First-principles data

r2SCAN meta-GGA gives the Ba₃Mg₄La (110) surface (P4/mmm) (film thickness 14.6 Å) a work function φ of 2.60 eV.

HSEsol predicts that the (010) surface of In4Sn5 (C2/m) (7.2 Å film) has a work function φ of 4.13 eV.

r2SCAN meta-GGA predicts that the (010) surface of Mn2Al3Si2 (Cm) (7.5 Å film) (remark: doubtful) has a work function φ of 4.29 eV.

r2SCAN meta-GGA predicts that the (100) surface of LaAg3Al (I4mm) (4.3 Å film) has a work function φ of 3.70 eV.

r2SCAN meta-GGA predicts that the rutile ruthenia (100) surface (film thickness 8.9 Å) has a work function φ of 5.79 eV. Experiment gives RuO2 (tetragonal, P42/mnm) a work function of 5.2 eV.

rev-vdW-DF2 gives the Ti₂ZnSn (100) surface (I4/mmm) (film thickness 6.0 Å) a work function φ of 4.16 eV.

HSE06 hybrid DFT gives a neutral missing S atom (site 1 of 8) in a sheet of HfZr₂TiS₈ (supercell size: 36 atoms) a work function φ of 5.02 eV.

DFT-LDA gives the Pd₆SiSb₂ (101̄0) surface (P6̄2m) (film thickness 6.0 Å) a work function φ of 4.89 eV.

SCAN+rVV10 gives the HfNb₂Sn (010) surface (P2₁/m) (film thickness 5.4 Å) a work function φ of 3.98 eV.

rVV10 gives a sheet of TaW4S8Se2 (Cm) (2 layers) a work function φ of 5.68 eV.

HSE06 hybrid DFT gives the (11-20) surface of YScAsTe (R3m) (4.0 Å film) a work function φ of 3.83 eV.

r2SCAN+D3(BJ)-ATM+SOC predicts that the LaIrZn (112̄0) surface (P6̄m2) (film thickness 4.3 Å) has a work function φ of 2.96 eV.

N12 gives the Pd₂Au₃In₈ (010) surface (Cmmm) (film thickness 13.0 Å) a work function φ of 4.00 eV.

GAM gives the (110) surface of NiGe2 (Fm-3m) (10.0 Å film) a work function φ of 4.39 eV.

vdW-DF2 predicts that the 3R-copper(I) gallium oxide (101̄0) surface (film thickness 6.0 Å) has a work function φ of 6.31 eV.

r2SCAN+SOC gives the Pd₃AuSb₈ (0001) surface (R3̄) (film thickness 11.3 Å) a work function φ of 4.44 eV.

r2SCAN meta-GGA predicts that the (100) surface of UPS (P4/nmm) (9.3 Å film) has a work function φ of 3.70 eV.

r2SCAN+SOC predicts that the (010) surface of In2Au2Sn (P21/m) (4.7 Å film) has a work function φ of 4.37 eV.

optB88-vdW predicts that the ZrPd₂Al₅ (100) surface (I4/mmm) (film thickness 6.1 Å) has a work function φ of 4.38 eV.

HSE06 hybrid DFT gives the (101) surface of Hf3Ge2 (P4/mbm) (4.9 Å film) a work function φ of 4.19 eV.

rVV10 predicts that a 2D sheet of PdBr₃ (C2/m) (1-layer slab) has a work function φ of 5.87 eV.

GAM predicts that the (101) surface of Nb5Pd4Au (P4/mmm) (11.1 Å film) has a work function φ of 4.09 eV.

r2SCAN+rVV10 gives the Ti₂Rh₃ (001) surface (I4/mmm) (film thickness 22.4 Å) a work function φ of 4.33 eV.

DFT-LDA gives the (11-20) surface of WRuNiSi3 (R3m) (7.8 Å film) a work function φ of 5.02 eV.

r2SCAN+SOC gives the Ru₄PdSi₅ (110) surface (P4/mmm) (film thickness 6.2 Å) a work function φ of 4.92 eV.

r2SCAN meta-GGA predicts that a film, in (100) orientation, of CaZn₂Al₂ (roughly 8 Å in thickness, outermost Al sites occupied by Si) has a work function φ of 3.93 eV.

r2SCAN+SOC predicts that the Ti₂MoAl (110) surface (P4/mmm) (film thickness 11.4 Å) has a work function φ of 4.55 eV.

HSE12 gives the (001) surface of Sn2HgBi2 (P-1) (5.7 Å film) a work function φ of 4.30 eV.

BEEF-vdW predicts that the (100) surface of YbRu2Si2 (I4/mmm) (8.3 Å film) has a work function φ of 4.47 eV.

DFT (PBEsol) predicts that the Fe₂Co₃ (101̄1) surface (R3̄m) (film thickness 8.5 Å) (remark: not the ground state) has a work function φ of 4.62 eV.

r2SCAN meta-GGA gives a film, in (110) orientation, of HfFeRhAl (roughly 9 Å in thickness, outermost Al sites occupied by In) (remark: doubtful) a work function φ of 4.24 eV.

DFT (PBEsol) predicts that the Ca₂Pd₂Ag (100) surface (Immm) (film thickness 8.9 Å) has a work function φ of 3.39 eV.